r²SCAN gives TiCoRhSn (No. 216) an electrons per atom (filled shells, Sn 5s) of 1.3, a band centre from the Fermi level (filled shells, Sn 5s) of -9.07 eV, an electrons per atom (filled shells, Sn 5p) of 3.1 and a band centre from the Fermi level (filled shells, Sn 5p) of -4.21 eV. r²SCAN gives La2Au4Zn3In (No. 115) an electrons per atom (filled shells, La 5d) of 2.2, a band centre from the Fermi level (filled shells, La 5d) of -2.40 eV, an electrons per atom (filled shells, La 4f) of 0.2, a band centre from the Fermi level (filled shells, La 4f) of -1.78 eV, an electrons per atom (filled shells, Au 5d) of 9.7 and a band centre from the Fermi level (filled shells, Au 5d) of -4.89 eV. r²SCAN gives Ba2Sr8Ni (P-1) an electrons per atom (filled shells, Ba 5p) of 6.0, a band centre from the Fermi level (filled shells, Ba 5p) of -14.75 eV, an electrons per atom (filled shells, Ni 3d) of 9.2 and a band centre from the Fermi level (filled shells, Ni 3d) of -1.50 eV. r²SCAN gives La4Co3Cu (No. 25) an electrons per atom (filled shells, Cu 3d) of 9.6 and a band centre from the Fermi level (filled shells, Cu 3d) of -3.49 eV. r²SCAN+rVV10 predicts that KNaSnS3 (No. 63) has an electrons per atom (filled shells, K 3p) of 6.0, a band centre from the valence band top (filled shells, K 3p) of -13.25 eV, an electrons per atom (filled shells, Sn 5s) of 1.2, a band centre from the valence band top (filled shells, Sn 5s) of -8.25 eV, an electrons per atom (filled shells, Sn 5p) of 2.1 and an electrons per atom (filled shells, S 3p) of 4.9. r²SCAN+rVV10 gives C15H14BrN3O4 (P21) an electrons per atom (filled shells, N 2p) of 2.7, a band centre from the valence band top (filled shells, N 2p) of -6.75 eV, an electrons per atom (filled shells, Br 4p) of 5.7 and a band centre from the valence band top (filled shells, Br 4p) of -0.14 eV. r²SCAN gives Ca6Ni2Au (No. 71) an electrons per atom (filled shells, Ni 3d) of 9.2, a band centre from the Fermi level (filled shells, Ni 3d) of -1.48 eV, an electrons per atom (filled shells, Au 5d) of 9.9 and a band centre from the Fermi level (filled shells, Au 5d) of -4.43 eV. r²SCAN gives Cr3Ga4 (No. 12) an electrons per atom (filled shells, Cr 3d) of 5.0, a band centre from the Fermi level (filled shells, Cr 3d) of -2.52 eV, an electrons per atom (filled shells, Ga 4s) of 1.1, a band centre from the Fermi level (filled shells, Ga 4s) of -6.68 eV, an electrons per atom (filled shells, Ga 4p) of 2.2 and a band centre from the Fermi level (filled shells, Ga 4p) of -3.80 eV.